DFT results

Formula	Space group	Theory	Lattice constant a [Å]	Lattice constant b [Å]	Lattice constant c [Å]	Density [g/cm³]	Mean distance to the nearest neighbour [Å]	Mean distance from Ge to its 12 nearest neighbours [Å]
C2GaGeTa4	Amm2, orthorhombic	DFT (r2SCAN)	12.90	3.187	5.526	13.01	2.328	2.942